Within rev-vdW-DF2, trigonal ScAuP2Se6 in P-31c is found to have an effective mass of electrons of 0.23 m₀.
C14H12F12I2N2 in P-1 (at 2 GPa) was studied in HSE06+D3(BJ) (remark: doubtful), where its effective mass of electrons equals 4.64 m₀.
monoclinic NaInCr2O8 in C2/m was studied in DFT (r2SCAN), where its effective mass of electrons equals 2.32 m₀.
trigonal ordered Cd0.5Zn0.5S in P3m1 ((0001)-plane biaxial strain: +2%) was studied in DFT (LDA), where its effective mass of electrons equals 0.14 m₀.